{"formula": "reaction Si2Cl6* → 2 SiCl3* on Si-terminated tetragonal MoSi2(112) precovered with 3.2 PF3 per nm²", "case": "1.24 nm² of surface per periodic cell", "xc": "RPBE//rev-vdW-DF2", "remark": "an adsorbed state may be short-lived; a lower path may have been missed; only an estimate, as no saddle converged; the reactant is unbound in this method, so this means little", "Ea from the adsorbed reactant [eV]": 1.41}
{"formula": "surface reaction Al(CH3)2Cl_ads → Al(CH3)Cl_ads + CH3_ads on NiAl(100), Al termination", "xc": "r2SCAN+rVV10//rev-vdW-DF2", "remark": "the same calculation in rev-vdW-DF2 missed its lab check; it probably has a faster way to split", "Ea from the adsorbed reactant [eV]": 0.02, "saddle-point energy with respect to the gaseous reactant [eV]": -2.14}